Calculated properties

Q: What does r2SCAN meta-GGA give for interstitial H near the Si₃N₄/Al₀.₂₅Ga₀.₇₅N interfaces on both polar faces (in Al₀.₂₅Ga₀.₇₅N, 5.8 Å from interface 2 on its N face (0001̄) facing Si₃N₄, relaxed with 1 N bond(s) at charge +1 and 3 Al bond(s) at charge -1) (remark: one site in one model; its depth differs with its charge; the same calculation in HSE06 missed its lab check)?
A: The E(+1/-1) − E_V, with E_V of Al₀.₂₅Ga₀.₇₅N is 2.64 eV.

Task: estimate the HSE06 hybrid DFT result for a Ga dangling bond (backed by three N) with added H near the interface of Al2O3 on Al0.25Ga0.75N(0001) (0.8 Å into the Al0.25Ga0.75N from interface 1, the Ga face, (0001), of Al0.25Ga0.75N against Al2O3) (remark: one site in one model; a metastable level; a lower structure may be missing; the passivant doesn't stay bonded at the defect; the defect moves or rebonds away from this site; this method missed its lab check).
Answer: E(+2/+1) − E_V, with E_V of Al₀.₂₅Ga₀.₇₅N 2.28 eV and E(+1/0) − E_V, with E_V of Al₀.₂₅Ga₀.₇₅N 0.75 eV